Simulation summary

| compound | symmetry | measured | functional | enthalpy of formation [eV atom⁻¹] |
|---|---|---|---|---|
| monoclinic BrHOSn | C2/m | - | r²SCAN+rVV10 | -1.08 |
| ZrMo2O8 | P-3m1 | - | r²SCAN+rVV10 | -2.53 |
| NaTl | Cmcm | NaTl (Fd-3m): formation enthalpy = -9 kcal/mol (298 K) | r2SCAN | -0.12 |
| cubic K2LiLuF6 (potassium lithium lutetium fluoride) | Fm-3m | - | r²SCAN0 | -3.66 |
| orthorhombic CoH2O2 | Cmc21 | CoH2O2 (phase not stated): formation enthalpy = -539.7 kJ/mol, or -1.119 eV/atom (precipitated) | r²SCAN+rVV10 | -1.07 |
| monoclinic RbAgAl2Se4 (rubidium silver aluminum selenide) | P2 | - | r²SCAN+rVV10 | -0.97 |
| monoclinic IMnSe | C2/m | - | r²SCAN+rVV10 | -0.65 |
| tetragonal AgBaFTe | P4/nmm | - | r2SCAN | -2.20 |
| Ta2NS2 | P-3m1 | - | r²SCAN+rVV10 | -1.20 |
| trigonal LiHfSe2 (lithium hafnium selenide) | P-3m1 | - | r2SCAN | -1.47 |
| orthorhombic B2Re6Si | Pbcn | - | r2SCAN | -0.13 |
| tetragonal CsZn4P3 (cesium zinc phosphide) | P4/mmm | - | r2SCAN | -0.42 |
| orthorhombic H2NaO4Ta | Fdd2 | - | r²SCAN+rVV10 | -2.18 |
| orthorhombic TiCoB (titanium cobalt boride) | Pnma | - | PBE | -0.67 |
| tetragonal AlO9P3 | I-42d | - | r²SCAN+rVV10 | -2.55 |
| orthorhombic Rb2BiF5 (rubidium bismuth fluoride) | Cmcm | - | r2SCAN | -2.80 |